At the r²SCAN level, a (110)-oriented surface of Pt3Ni7 in C2/m, No. 12 (14.0 Å film) shows a net spin moment of 0.72 μ_B/atom.
At the HSE06 level, a (010)-oriented surface of Fe2P2O7 in P21/c, No. 14 (14.7 Å film) shows a net spin moment of 0.73 μ_B/atom.